Q: What does r²SCAN+U give for Mo2(PO4)3 (space group P1)?
A: The net magnetic moment μ is 0.18 μ_B/atom.

Q: What does r²SCAN give for Ba₄CaB₃N₆ (space group #229)?
A: The theoretical bandgap is 0.00 eV.